Computed values

| Compound | Symmetry | System | Functional | Remark | Result |
|---|---|---|---|---|---|
| Ba1 Cu1 P1 | P6_3/mmc | - | HSE06 + SOC | - | intrinsic thermopower at room temperature 9 uV/K |
| Au2 Cd1 O4 | I4_1/a | 197Au Mössbauer spectrum | r2SCAN | - | nuclear quadrupole splitting of Au 1.29 mm/s; gold electric field gradient (Vzz) 10.8 ×10²¹ V/m²; EFG asymmetry parameter η at the Au site 0.89 |
| Ga1 Nb1 O6 Sr2 | I4/m | at 300 K | r2SCAN | - | lattice component of thermal conductivity (κl) 3.4 W m⁻¹ K⁻¹; lattice thermal conductivity κ_pure of isotopically pure material 3.4 W m⁻¹ K⁻¹; lattice thermal conductivity including grain-boundary scattering (100 nm grains) 3.2 W m⁻¹ K⁻¹; lattice heat diffusivity 1.2 mm²/s; heat-capacity-weighted phonon–phonon linewidth in per cent of frequency 4.3 |
| Cu2AgAu2Ga2 | C2/m | - | r2SCAN | - | gold electric field gradient (Vzz) 8.22 ×10²¹ V/m²; EFG asymmetry parameter η at the Au site 0.90; size of the Au NMR quadrupolar coupling CQ 109 MHz; highest nuclear quadrupole resonance frequency of gold 61.3 MHz |
| HgWO4 (mercury tungstate) | C2/c | - | r2SCAN | - | mercury electric field gradient (Vzz) -48.9 ×10²¹ V/m²; EFG asymmetry parameter η at the Hg site 0.46; size of the Hg NMR quadrupolar coupling CQ 458 MHz; highest nuclear quadrupole resonance frequency of mercury 237 MHz |
| Co1 Ni3 Sc4 | P4/mmm | - | r²SCAN + SOC | - | magneto-crystalline anisotropy energy density K_MCA -0.039 MJ/m³; E_MAE -0.030 meV per magnetic atom |
| Y2Mo3O12 | P-421m | C on O's site, site 4e at 0.37 0.87 0.69 | r²SCAN with HSE06 band edges | further charges may be stable | (4+/3+) level relative to the valence band maximum 1.05 eV; (4+/3+) level's depth below the conduction band minimum 3.97 eV |
| Sr2Ir2Ga | C2/c | 193Ir Mössbauer spectrum | r2SCAN | - | nuclear quadrupole splitting of Ir -3.95 mm/s; iridium electric field gradient (Vzz) -25.0 ×10²¹ V/m²; EFG asymmetry parameter η at the Ir site 0.39 |